First-principles data

[CCSD(T)//ωB97X-D3(BJ)] electron-impact dissociative attachment of HfClBr gas forming HfCl and Br⁻ (remark: not checked against measurements): reaction threshold energy from thermochemistry at 0 K = 1.20 eV
[CCSD(T)//ωB97X-D3(BJ)] electron-impact dissociative attachment of NbF₅ gas forming NbF₄ and F⁻ (remark: not checked against measurements): reaction threshold energy from thermochemistry at 0 K = 1.98 eV
[r2SCAN+rVV10//rev-vdW-DF2] the reaction SiHCl3* → SiCl3* + H* on Si-terminated Mo5Si3(110) (remark: the same calculation in rev-vdW-DF2 missed its lab check; the saddle is mainly another motion than the bond's breaking): activation energy (E_a) relative to the adsorbed reactant state = 0.06 eV, saddle-point energy with respect to the gaseous reactant = -0.34 eV
[DFT-PBEsol] hcp ruthenium, platinum-vacancy complex (PtRu–VRu), in the most stable geometry along its diffusion pathway (remark: a rival form or path lies close; this method missed its lab check): relaxation volume ΔV_rel = -2.6 Å³